Computed values

| Crystal | Space group | Case | Functional | Result |
|---|---|---|---|---|
| KEuMo2O8 | P-1 | - | r²SCAN | density 4.89 g/cm³; energy above competing phases -29 meV/atom; cohesive energy 5.56 eV/atom |
| Sc₆Te₂S | #14 | (0 0 1) facet | r²SCAN | surface energy 1.0 J/m² |